Computed values

| Compound | Space group | Case | Theory | Distance between Si and its nearest neighbor Se in the +2 charge state [Å] | off-centre displacement of the Si atom at charge +2 [Å] | Distance between Si and its nearest neighbor Se in the 0 charge state [Å] | off-centre displacement of the Si atom at charge 0 [Å] |
|---|---|---|---|---|---|---|---|
| MgZn7Se8 | F-43m | Si on Zn's site, an ordered alloy, on the 24g site with 4 Se neighbours at a mean 2.46 Å | DD-RSH-CAM | 2.30 | 0.00 | 2.40 | 1.53 |